Crystal  System  Functional  Remark  Result
a-SiO$_2$ with a surface OH coverage of 4.1 per nm²  reaction O-H* + MoF6 → O-MoF5* + HF at a full inhibitor layer of bis(dimethylamino)dimethylsilane (bound by SiMe2(NMe2)2 + H* → SiC4H12N* + C2H7N; 2.1 per nm²), cell footprint 1.45 nm²  r²SCAN+rVV10  one patch of a glass that a learned potential made; the slab has a lower form  reacting H···F separation at the transition state 1.06 angstrom; reacting Mo···O separation at the transition state 2.11 angstrom; reacting O···H separation at the transition state 1.31 angstrom; reacting Mo···F separation at the transition state 2.23 angstrom
a-Al$_2$O$_3$ with a surface OH coverage of 7.2 per nm²  reaction O-H* + WF6 → O-WF5* + HF at a full inhibitor layer of aniline (bound by aniline + OH* → C6H6N* + H2O; 4.5 per nm²), cell footprint 1.11 nm²  r²SCAN+rVV10  an unconfirmed saddle; one patch of a glass that a learned potential made; the slab has a lower form  reacting H···F separation at the transition state 1.09 angstrom; reacting W···O separation at the transition state 2.24 angstrom; reacting O···H separation at the transition state 1.35 angstrom; reacting W···F separation at the transition state 2.28 angstrom